DFT results

Formula	Space group	Case	measured	Theory	Remark	Result
monoclinic ScBi2SbTe6	Pm, no. 6	2D sheet, 1 ML	-	rVV10	-	cleavage energy Ecl 0.40 J/m2
monoclinic Ca2Ir2RuAu	C2/m, no. 12	-	-	PBEsol	-	volume per atom 18.0 Å³ per atom
tetragonal TiNb7	I4/mmm, no. 139	Hf replacing Nb (site 1 of 3), 1 out of 28	-	v2-sregTM	-	DOS near EF (about ±0.4 eV) 1.525 states/eV per atom
monoclinic Y4Ga2SnGe3	Cm, no. 8	-	-	HSEsol	-	volume per atom 21.8 Å³ per atom
KNa2Sb	-	film with its surfaces parallel to the (110) planes, thickness ≈ 8 Å, Li substituted for the outermost Na	-	N12	-	theoretical Eg 0.18 eV
orthorhombic RbH2OF	Pnma, no. 62	Cl replacing F, 1 out of 8	-	r2SCAN	-	substitution energy 1.92 eV
rhombohedral Li3WO3F3	R3, no. 146	-	-	PBEsol	-	heat of formation -2.61 eV/atom
ilmenite CoMnO3	-	Fe replacing Mn, 1 out of 8	-	optPBE-vdW	-	total spin magnetic moment of the cell 0.999 μ_B; maximum site-projected spin moment 3.284 μ_B
LiNb2O4	Pnnm	neutral O vacancy (4-fold site), 28-atom cell, from the pure elements	-	PBEsol	-	formation energy E_f 5.32 eV
Y2Ir4CuP3	P-4m2	S substituting for P (4-fold site), 1 in 12	-	r2SCAN	doubtful: the average over energy may be far from the value at the Fermi level itself, and can even change the other way	DOS near EF (about ±0.4 eV) 0.346 states/eV per atom
orthorhombic Cs2LiSb	Cmcm, no. 63	-	-	r2SCAN	-	volume per atom 44.0 Å³ per atom
ZrCoGe	P4/nmm	(100) surface, 3.8 Å film	-	PBEsol	-	E_vac − EF 4.26 eV
tetragonal La2Rh3ZnGe4	P-4m2, no. 115	neutral Zn-on-Rh antisite defect (4-fold site), vs. pure elements, 30 atoms/cell	-	r2SCAN	-	formation energy E_f 0.27 eV
monoclinic Zr2Sn2S7Se	Pm, no. 6	-	-	rVV10	-	shear modulus (VRH average) 18.23 GPa; modulus of elasticity (Hill average) 46.76 GPa; Hill-averaged Poisson ratio 0.282
trigonal Pb2CdSeTe2	P3m1, no. 156	-	-	HSE06	doubtful	electron effective mass 0.20 m₀
wurtzite CdTe	P63mc	Mn substituting for Cd, 1 in 18	-	r2SCAN	-	substitution energy -0.06 eV
tetragonal TiPtAl5	P4/mmm, no. 123	-	-	PBEsol	-	DOS near EF (about ±0.4 eV) 0.496 states/eV per atom
monoclinic ordered CaS0.8Se0.2(010)	C2/m, no. 12	6.0 Å slab	-	HSE06	-	theoretical Eg 2.29 eV
rhombohedral AuCu2Sn3(11-20)	R-3, no. 148	7.3 Å slab	-	r2SCAN	-	theoretical Eg 0.00 eV
hexagonal Na2NbVS4	P-6m2, no. 187	Ti replacing vanadium, 1 out of 4	-	r2SCAN	-	total spin magnetic moment of the cell 0.962 μ_B; maximum site-projected spin moment 0.387 μ_B
monoclinic GeSi5(010)	P21/m, no. 11	7.7 Å film with H-terminated surfaces	-	HSE03	-	theoretical Eg 1.68 eV
triclinic NbSe2Cl2	P-1, no. 2	2D sheet, 2-layer stack	-	HSE06+D3	-	E_vac − E_CBM 3.77 eV
R-phase bismuth ferrite	-	Co replacing Fe, 1 out of 6	-	r2SCAN	-	lattice constant a 5.564 angstrom; c-axis length 13.80 angstrom; doped-site bond distance d_avg, averaged over the 6 nearest neighbours 2.029 angstrom; relative change in mean atomic volume -0.582 %
monoclinic SrAlNbO5	C2/c, no. 15	Ta replacing Nb, 1 out of 4	-	r2SCAN	-	theoretical largest spacing between adjacent energy levels near the Fermi level 3.814 eV; theoretical electronic gap between occupied and empty levels 3.814 eV
tetragonal Ru2CoAl3	I4/mmm, no. 139	Fe replacing Co, with 25% iron	-	WC	-	spin polarization around the Fermi energy -17.63 %; total spin magnetic moment of the cell 2.758 μ_B; maximum site-projected spin moment 2.262 μ_B
La2CuSn6	Amm2	-	-	MS-PBEl	doubtful: it includes the strain energy of another functional's geometry	heat of formation -0.56 eV/atom
monoclinic Ti2CrN3	C2/m, no. 12	-	-	PBEsol	-	heat of formation -1.47 eV/atom
Sc5Pt4Sn	P4/mmm	-	-	OFR2	-	DOS near EF (about ±0.4 eV) 0.638 states/eV per atom
Ni2Al2Se5	P-3m1	sheet, 2 layers	-	LDA	not the ground state; doubtful	DOS near EF (about ±0.2 eV) 0.396 states/eV per atom
tetragonal Hf2Zn	I4/mmm, no. 139	-	a = 3.25, c = 11.21 Å (MoSi2 type)	r2SCAN	-	lattice constant a 3.231 angstrom; c-axis length 11.22 angstrom
Ba4AsBr5	Immm	(100) surface, 9.7 Å film	-	MACE-MPA-0+D3(BJ) (machine-learned potential)	-	surface energy γ 0.48 J/m2
UNi4Al	F-43m	-	-	r2SCAN	-	DOS near EF (about ±0.4 eV) 1.510 states/eV per atom